amorphous HfAl₂O₅ with one added Co atom, charge q = +2, E_F − E_VBM = E_g/2, mean of the per-cell minimum-energy sites by DD-PBE0 on r2SCAN geometries (remark: not checked against measurements; a learned potential made the glass) -> solution energy (atomic Co reference) -4.18 eV